Compound; Symmetry; Functional; Result
Ca2Mg(BO3)2; C2/m; DFT (r2SCAN); "hole effective mass along the b axis 1.1 m0; effective mass of holes at 4° to the a-axis 1.3 m0; m_h* (4° from c*) 24 m0"
BaBiBS₄; C2/m; DFT (r2SCAN); "hole effective mass along the b axis 0.56 m0; effective mass of holes at 33° to the a-axis 1.1 m0; m_h* (33° from c*) 8.2 m0"
Sr₃FeNb₂O₉; P-1; r2SCAN+U; m_h* along [101] 2.3 m0
B2TeO6; P21/c; DFT (r2SCAN); "effective hole mass along a direction tilted 2° from the c axis 18 m0; hole effective mass along the b axis 21 m0; hole mass 2° off the bc-plane normal 42 m0"
gadolinium aluminate perovskite; -; DFT (r2SCAN); "hole mass along the a-axis 2.6 m0; m_h* along c 3.2 m0; hole effective mass along the b axis 3.5 m0"
BaTeF; C2/m; r2SCAN+rVV10; "hole effective mass along the b axis 0.78 m0; effective mass of holes at 2° to the a-axis 1.8 m0; m_h* (2° from c*) 19 m0"
Sc₂OCl₂; C2/m; r2SCAN+rVV10; "m_h* (5° from c*) 1.9 m0; hole effective mass along the b axis 2.6 m0; effective mass of holes at 5° to the a-axis 7.8 m0"
CsAuBr6; P-1; r2SCAN+rVV10; "effective mass of holes at 12° to the b-axis 1.4 m0; m*_h (22° off [101]) 3.7 m0; m*_h (26° off [10−1]) 6.4 m0"
CsCoSbCl6; P312; r2SCAN+U+rVV10; hole effective mass in the ab plane 10 m0
K₂CuH₂F₈; P2₁/c; DFT (r2SCAN); "hole effective mass along the b axis 13 m0; effective hole mass along a direction tilted 4° from the c axis 18 m0; hole mass 4° off the bc-plane normal 48 m0"
K3MnBr5; I4/mcm; r2SCAN+U+rVV10; "hole effective mass in the ab plane 3.6 m0; m_h* along c 5.1 m0"
Ac₂SnCl₂; P-3m1; r2SCAN+rVV10; "hole effective mass in the ab plane 0.79 m0; m_h* along c 4.5 m0"